Simulation summary

| formula | case | method | remark | minimum segregation energy over all sites, relative to a substitutional site in bulk TiSi$_{2}$ (negative if bound) [eV] |
|---|---|---|---|---|
| Sb-for-Si substitution at the (101) twin interface in TiSi$_{2}$ with the C54 structure | 1 solute atom per 0.80 nm², axes chosen with a < b < c | RPBE | not checked against measurements | 0.25 |